First-principles data

PBEsol on HSE06 geometries predicts that C on O's site next to N on O's site in monoclinic ZrO2 [P21/c] (charge 0, spin 1/2, on the O site with 4 Zr at a mean 2.21 Å and the O site with 3 Zr at a mean 2.09 Å, about C1 symmetry, nucleus: Zr with 5 O at 2.03 to 2.46 Å, 1 C at 2.13 Å and 1 N at 2.15 Å, 2.15 Å from the atom with the most spin) (remark: this charge is never the stable one; the isotropic part lacks core polarization) has an axial ⁹¹Zr hyperfine coupling b (A∥ = a + 2b) of -0.81 MHz. PBEsol on HSE06 geometries predicts that C on O's site next to F on O's site in HfZrO4 [Pc] (polar orthorhombic phase, Hf and Zr in alternate (001) planes, charge -2, spin 1/2, on the O site with 1 Hf and 2 Zr at a mean 2.11 Å and the O site with 2 Hf and 2 Zr at a mean 2.19 Å, about C1 symmetry, nucleus: Zr with 6 O at 2.11 to 2.43 Å and 1 F at 2.14 Å, with the most spin) (remark: hardly checked against measurements for such a metal; the orbital term is left out, and may be large; the isotropic part lacks core polarization) has an axial ⁹¹Zr hyperfine coupling b (A∥ = a + 2b) of -10.6 MHz.